## KGe3TaO9 (P-6c2, #188)
r2SCAN+rVV10 results
calculated density: 4.54 g cm⁻³
decomposition energy ΔEd (compound minus competing phases): 55 meV/atom
atomisation energy per atom: 5.60 eV per atom

## Ca2Sb (I4/mmm, #139)
r2SCAN+rVV10 results
calculated density: 3.58 g cm⁻³
decomposition energy ΔEd (compound minus competing phases): -3 meV/atom
atomisation energy per atom: 3.47 eV per atom
expt.: Ca2Sb (I4mm): density = 3.65 g/cm³ (single crystal)

## Rb4SrCd4O7 (C2/c, #15)
DFT-r2SCAN results
calculated density: 5.30 g cm⁻³
decomposition energy ΔEd (compound minus competing phases): 22 meV/atom
atomisation energy per atom: 3.26 eV per atom

## PbGe5Te6 (P3m1, #156)
r2SCAN+rVV10 results
calculated density: 6.29 g cm⁻³
decomposition energy ΔEd (compound minus competing phases): 52 meV/atom
atomisation energy per atom: 3.29 eV per atom
DOS at the Fermi level: 0.11 per eV per atom

## Ba3SiS (Pm-3m, #221)
r2SCAN+rVV10 results
calculated density: 3.80 g cm⁻³
decomposition energy ΔEd (compound minus competing phases): 365 meV/atom
atomisation energy per atom: 3.81 eV per atom
DOS at the Fermi level: 0.06 per eV per atom

## Ag2GaS2Cl (Cmc2_1, #36)
r2SCAN+rVV10 results
calculated density: 4.86 g cm⁻³
decomposition energy ΔEd (compound minus competing phases): 28 meV/atom
atomisation energy per atom: 3.42 eV per atom

## SrPd3Zn2 (P6/mmm, #191)
DFT-r2SCAN results
calculated density: 8.04 g cm⁻³
decomposition energy ΔEd (compound minus competing phases): 23 meV/atom
atomisation energy per atom: 3.49 eV per atom
DOS at the Fermi level: 0.30 per eV per atom

## lanthanum niobate (LaNbO4) (P2_1/c, #14)
DFT-r2SCAN results
calculated density: 5.95 g cm⁻³
decomposition energy ΔEd (compound minus competing phases): 27 meV/atom
atomisation energy per atom: 7.02 eV per atom
expt.: LaNbO4 (monoclinic, C2/c): density = 5.906 g/cm³ (powder, X-ray density, XRD unit cell)

## BaTiSiO5 (Cc, #9)
DFT-r2SCAN results
calculated density: 4.67 g cm⁻³
atomisation energy per atom: 6.43 eV per atom

## Tc3Al (P6_3/mmc, #194)
DFT-PBEsol results
calculated density: 9.44 g cm⁻³
DOS at the Fermi level: 1.08 per eV per atom

## Sc4AgC2I (R-3m, #166)
r2SCAN+rVV10 results
calculated density: 5.08 g cm⁻³
atomisation energy per atom: 5.28 eV per atom
DOS at the Fermi level: 0.624 per eV per atom

## CaAg5P (P4/nmm, #129)
DFT-r2SCAN results
calculated density: 7.76 g cm⁻³
decomposition energy ΔEd (compound minus competing phases): 41 meV/atom
atomisation energy per atom: 3.17 eV per atom
DOS at the Fermi level: 0.23 per eV per atom